Computed values

crystal & space group & experiment & theory & formation enthalpy [eV per atom] \\
\hline
NaPSe$_{3}$ & C2/m & - & PET-OMat-S (machine-learned potential) & -0.4 \\
AgAuBr$_{3}$Cl & Cc & - & HSE06+D3(BJ) & -0.4 \\
LaInSeS & Pm & - & RPA@r2SCAN & -1.6 \\
BeZn$_{3}$SeTe$_{3}$ & Pmm2 & - & hybrid DFT (HSE06) & -0.6 \\
Ba2Fe2OSe2F2 & I4/mmm & - & optB88-vdW & -2.2 \\
trichromium silicide & Fm$\bar{3}$m & Cr3Si (Pm-3n): formation enthalpy -0.325 eV/atom (298 K) & DFT (LDA) & -0.2 \\
Ba$_{4}$Cd$_{2}$Bi$_{3}$As & Cm & - & DFT (r2SCAN) & -1.0 \\
SnZnSeTe & Pm & - & hybrid DFT (HSE06) & -0.4 \\